## RuSi [No. 221], boron interstitial migration, P_B2H6 = P_H2 = 1 bar, hypothetical dilute solution with compound formation suppressed
PBEsol + harmonic transition-state theory on rescaled r²SCAN geometries and vibrations results
remark: not checked against measurements
log₁₀[Φ/(atoms m⁻¹ s⁻¹)] at 100 °C: -28.4
log₁₀[Φ/(atoms m⁻¹ s⁻¹)] at 400 °C: -3.3
log₁₀[Φ/(atoms m⁻¹ s⁻¹)] at 800 °C: 8.5

## Pt [No. 225], fluorine interstitial migration, P_HF = P_H2 = 1 bar, hypothetical dilute solution with compound formation suppressed
RPBE + harmonic transition-state theory on rescaled r²SCAN geometries and vibrations results
remark: not checked against measurements; run without spin, though r2SCAN would give the crystal moments
log₁₀[Φ/(atoms m⁻¹ s⁻¹)] at 100 °C: -61.5
log₁₀[Φ/(atoms m⁻¹ s⁻¹)] at 400 °C: -25.9
log₁₀[Φ/(atoms m⁻¹ s⁻¹)] at 800 °C: -9.4

## RuAl [Pm-3m], Cl migration by the interstitial mechanism, under 1 bar of Cl2, as if the solution stayed dilute and no compound formed
RPBE + harmonic transition-state theory on rescaled r²SCAN geometries and vibrations results
remark: not checked against measurements; the small cell strains the saddle, raising its energy
log₁₀[Φ/(atoms m⁻¹ s⁻¹)] at 100 °C: -65.9
log₁₀[Φ/(atoms m⁻¹ s⁻¹)] at 400 °C: -28.6
log₁₀[Φ/(atoms m⁻¹ s⁻¹)] at 800 °C: -11.3

## IrAl [No. 221], phosphorus interstitial migration, P2 atmosphere at 1 bar, treated as a dilute solid solution with no compound precipitation
r²SCAN + harmonic transition-state theory results
remark: not checked against measurements; the real crystal is probably full of vacancies, unlike this ideal one; the small cell strains the interstitial, raising its energy; the small cell strains the saddle, raising its energy
log₁₀[Φ/(atoms m⁻¹ s⁻¹)] at 100 °C: -72.6
log₁₀[Φ/(atoms m⁻¹ s⁻¹)] at 400 °C: -32.4
log₁₀[Φ/(atoms m⁻¹ s⁻¹)] at 800 °C: -13.7